Computed values

In the lab, LiInSe2 (Pna21) shows a band gap of 2.85 eV. We ran HISS on lithium indium selenide in R-3m, No. 166 and found that its theoretical min. direct gap is 2.178 eV.
We ran DFT-r2SCAN on the (100) surface of Sr2MgBi2 in Cmc21 (9.7 Å film) and found that its theoretical min. direct gap is 0.616 eV.
We ran HSEsol on a (11-20) thin film of HgSrO2 (ca. 12 Å thick, outermost mercury exchanged for cadmium) and found that its theoretical min. direct gap is 3.752 eV.
When the (11-20) surface plane of AlGaPAs in P3m1, No. 156 (film 7.8 angstroms in thickness) is calculated with MS2, the theoretical min. direct gap is 2.001 eV.
We ran rSCAN on the (010) surface plane of ZnBeTe2 in Pna21, No. 33 (film 12.4 angstroms in thickness) and found that its theoretical min. direct gap is 2.739 eV.
We ran r2SCAN+rVV10 on LiCsI2 in P4/nmm, No. 129 and found that its theoretical min. direct gap is 4.452 eV.
When the (010) surface plane of Zn2CdTe3 in Imm2, No. 44 (film 6.6 angstroms in thickness) is calculated with DFT-HSE06, the theoretical min. direct gap is 2.454 eV.
When BaSn2O3 in Imma is calculated with DFT-HSE06, the theoretical min. direct gap is 1.447 eV.
We ran r2SCAN+D3(BJ) on LaOAt in P4/nmm, No. 129 and found that its theoretical min. direct gap is 3.428 eV.
When CuBaAs in I41md, No. 109 is calculated with DFT-HSE06, the theoretical min. direct gap is 0.730 eV and the directionally averaged hole effective mass (harmonic mean) is 0.418 mₑ.
When the (11-20) surface plane of PbMgSe2 in R3m, No. 160 (film 12.0 angstroms in thickness) is calculated with mBEEF, the theoretical min. direct gap is 1.926 eV.
When the (010) surface of Sn6S2SeTe3 in C2/m (12.9 Å film) is calculated with DFT-PBEsol, the theoretical min. direct gap is 0.450 eV.
When the (11-20) surface plane of BiSn3LiTe5 in R3m, No. 160 (film 6.6 angstroms in thickness) is calculated with DFT-HSE06, the theoretical min. direct gap is 0.773 eV.
When a two-dimensional crystal of ZrTeS4 in P2/m, No. 10 (4-layer-thick film) is calculated with HSE06+D3, the theoretical min. direct gap is 1.681 eV.
We ran DFT-PBEsol on the (010) surface of SrLaCuTe3 in P21/m (4.4 Å film) and found that its theoretical min. direct gap is 1.886 eV.
We ran HISS on CdC4N2H4Cl2 in C2/m, No. 12 and found that its theoretical min. direct gap is 4.731 eV.
In the lab, SnTe (Fm-3m) shows a band gap of 0.18 eV (NaCl type, at L). We ran vdW-DF2 on rock-salt tin(II) telluride in Fm-3m, No. 225 (remark: doubtful: the gap is so narrow that the bands may be crossed or inverted) and found that its theoretical min. direct gap is 0.051 eV.
When TaLi2O3 in C2/m, No. 12 is calculated with WC, the theoretical min. direct gap is 0.855 eV.
When the (110) surface plane of HgCaSrP2 in Cmc21, No. 36 (film 12.3 angstroms in thickness) is calculated with sX-LDA, the theoretical min. direct gap is 0.998 eV.
When Sb3AsS6 in Pmc21, No. 26 is calculated with rVV10, the theoretical min. direct gap is 0.915 eV.
When the (010) surface plane of Zn4CdSe4Te in Imm2, No. 44 (film 8.2 angstroms in thickness) is calculated with DFT (LDA), the theoretical min. direct gap is 1.087 eV.
When the (100) surface plane of Zn3Mg2S4Se in I-4m2, No. 119 (film 5.8 angstroms in thickness) is calculated with HSE12, the theoretical min. direct gap is 3.605 eV.
As measured, bulk Cu2CdGeSe4 (orthorhombic, Pmn21) has a band gap of 1.2 eV. When the (010) surface plane of orthorhombic copper cadmium germanium selenide (film 13.7 angstroms in thickness) is calculated with r2SCAN+rVV10, the theoretical min. direct gap is 0.273 eV.
When the (100) surface plane of Sc4YN5 in I4/m, No. 87 (film 7.2 angstroms in thickness) is calculated with DFT-HSE06, the theoretical min. direct gap is 2.115 eV.
We ran DFT-HSE06 on CuGaOS in P21/c and found that its theoretical min. direct gap is 1.172 eV.
When the (100) surface plane of PbClI in P4/nmm, No. 129 (film 7.1 angstroms in thickness) is calculated with DFT (LDA), the theoretical min. direct gap is 2.294 eV.
We ran HISS on the (100) surface plane of MgCa2S3 in Immm, No. 71 (film 11.6 angstroms in thickness) and found that its theoretical min. direct gap is 3.169 eV.
We ran DFT-HSE06 on the (010) surface of Ga2AlAs3 in Cc (3.5 Å film) and found that its theoretical min. direct gap is 2.844 eV.
When the (101) surface plane of Tl2SeBr6 in I4/m, No. 87 (film 5.9 angstroms in thickness) is calculated with DFT-r2SCAN, the theoretical min. direct gap is 2.213 eV.
When a (010) thin film of TlLi2Cl3 (thickness t ≈ 8 Å (ordered-cell indices), Rb substitution at the outermost Tl sites) is calculated with HISS+SOC, the theoretical min. direct gap is 5.511 eV.
When the (11-20) surface of Al4P3As in P3m1 (5.8 Å film) is calculated with GW (G0W0@PBEsol), the theoretical min. direct gap is 2.510 eV.
We ran HSEsol on Hg3Cs2Ge2S8 in P-1, No. 2 and found that its theoretical min. direct gap is 2.840 eV.